At the r2SCAN meta-GGA level, Ga-site Zn (Zn_Ga) (site 2 of 4) in Al4 As5 Ga4 Sb3 in P3m1 (substitution level 1/12) shows a lattice constant a of 4.114 Å, a lattice constant c of 27.40 Å, a mean distance from the doped site to its 4 nearest neighbours of 2.490 Å and a change in volume per atom of -0.374 %.